| Crystal | Symmetry | Case | Theory | Remark | Result |
|---|---|---|---|---|---|
| Hf5C4N | C2/m | (100) surface, 14.1 Å film | BEEF-vdW | doubtful: it includes the strain energy of another functional's geometry | E<sub>surf</sub> 4.1 J/m2 |
| tetragonal HfTi<sub>2</sub>V<sub>2</sub>N<sub>5</sub> | #139 | - | r2SCAN | - | density of states N(E) averaged over approximately E<sub>F</sub> ± 0.2 eV 0.546 states/eV per atom |
| tetragonal ruthenium monoboride (RuB) | #109 | (110)-oriented surface, film thickness 6.0 Å | PBEsol | - | E<sub>vac</sub> − E<sub>F</sub> 4.3 eV |
| tetragonal tricobalt tetraselenide (Co<sub>3</sub>Se<sub>4</sub>) | #141 | P<sub>Se</sub>, site fraction 1/16 | r²SCAN+SOC | - | density of states N(E) averaged over approximately E<sub>F</sub> ± 0.4 eV 0.714 states/eV per atom |